First-principles data

rVV10 predicts that Sn2PtS3Se3 [Cm] (-1% biaxial strain in the (001) plane) has a lowest optical phonon at the zone centre (negative if imaginary) of 50.66 cm⁻¹.

LDA+U predicts that AgCuAl2O4 [P-6m2] (-3.6% biaxial strain in the (0001) plane, other dimensions held) has a lowest optical phonon at the zone centre (negative if imaginary) of 51.43 cm⁻¹, a mean electronic relative permittivity of 5.541, a long-wavelength refractive index (mean over directions) of 2.354 and a birefringence (extraordinary less ordinary index) of -0.198.

PET-MAD-S 1.6 (machine-learned potential) gives YPt3P [P4mm, #99] a lowest optical phonon at the zone centre (negative if imaginary) of 71.67 cm⁻¹.

r2SCAN gives ordered Mg0.25Cd0.75Se0.25Te0.75 [Pm, #6] a lowest optical phonon at the zone centre (negative if imaginary) of 29.40 cm⁻¹.